Calculated properties

With HSEsol, we obtain for ScHfTi2O4 in P2/m a density of electronic states g(E) within roughly 0.2 eV on either side of the Fermi level of 0.405 states/eV per atom.

With PBEsol, we obtain for YCuAu2 in P4/mmm a density of electronic states g(E) within roughly 0.2 eV on either side of the Fermi level of 0.581 states/eV per atom, a ⟨vF⟩ of 5.891 10⁵ m/s, a VRH shear modulus G of 21.67 GPa, an aggregate Young's modulus Y (VRH) of 61.03 GPa, a C11 of 139.7 GPa and a C12 of 88.42 GPa.

With PBEsol, we obtain for WB2 in Pmmn a density of electronic states g(E) within roughly 0.2 eV on either side of the Fermi level of 0.156 states/eV per atom, an unscreened plasma energy averaged over polarisation directions of 4.383 eV and a ⟨ρλ⟩ (orientational average) of 18.75 10⁻¹⁶ Ω m².

Calculations on Ba2CoSi in R3m with r2SCAN+rVV10 yield a density of electronic states g(E) within roughly 0.2 eV on either side of the Fermi level of 1.107 states/eV per atom and a ⟨vF⟩ of 2.324 10⁵ m/s.

Calculations on TiTa7 in P4/mmm with vdW-DF3-opt1 yield a density of electronic states g(E) within roughly 0.2 eV on either side of the Fermi level of 1.574 states/eV per atom.

Calculations on Ge3S4Te2 in P3m1 with sX-LDA yield a density of electronic states g(E) within roughly 0.2 eV on either side of the Fermi level of 0.410 states/eV per atom.

Calculations on LaAuSi2 in R-3m (same cell size and shape as LaRhSi2) with PBEsol yield a density of electronic states g(E) within roughly 0.2 eV on either side of the Fermi level of 0.172 states/eV per atom, a ⟨vF⟩ of 5.330 10⁵ m/s, an unscreened plasma energy averaged over polarisation directions of 2.568 eV, an ab-plane unscreened plasma frequency of 2.683 eV, a Drude ħω_p (c-axis component) of 2.320 eV and a ⟨ρλ⟩ (orientational average) of 43.60 10⁻¹⁶ Ω m².

With r2SCAN+rVV10+SOC, we obtain for Ta2TiSi2C5 in P3m1 (-1.5% equibiaxial strain in (11-20)) a density of electronic states g(E) within roughly 0.2 eV on either side of the Fermi level of 0.262 states/eV per atom.

Calculations on LaCuO in P4/nmm with LDA yield a density of electronic states g(E) within roughly 0.2 eV on either side of the Fermi level of 0.228 states/eV per atom.

Calculations on ScPdGe in P-62m with PBEsol yield a density of electronic states g(E) within roughly 0.2 eV on either side of the Fermi level of 0.569 states/eV per atom.

With PBEsol, we obtain for ordered Be2Si0.5Ge0.5 in R-3m a density of electronic states g(E) within roughly 0.2 eV on either side of the Fermi level of 0.130 states/eV per atom, a VRH shear modulus G of 49.05 GPa, an aggregate Young's modulus Y (VRH) of 126.4 GPa, a C11 of 180.8 GPa, a C12 of 70.02 GPa and a C13 of 49.69 GPa.

Calculations on ZrFe5O3 in P31m with r2SCAN yield a density of electronic states g(E) within roughly 0.2 eV on either side of the Fermi level of 0.532 states/eV per atom, a spin polarization near the Fermi level of -67.76 % and a maximum local spin moment of 3.187 μB.

Calculations on TiIrAl4 in Cmmm with MS1 yield a density of electronic states g(E) within roughly 0.2 eV on either side of the Fermi level of 0.608 states/eV per atom.

Calculations on Mo2GaC MAX phase in P63/mmc (+2% uniaxial strain along [1-100], other dimensions held) with LDA yield a density of electronic states g(E) within roughly 0.2 eV on either side of the Fermi level of 0.597 states/eV per atom.

Calculations on GaBAsSb in Pmm2 (under an applied pressure of 6 GPa) with TPSS yield a density of electronic states g(E) within roughly 0.2 eV on either side of the Fermi level of 0.050 states/eV per atom.

With rSCAN, we obtain for MgIrZn in Imma a density of electronic states g(E) within roughly 0.2 eV on either side of the Fermi level of 0.520 states/eV per atom.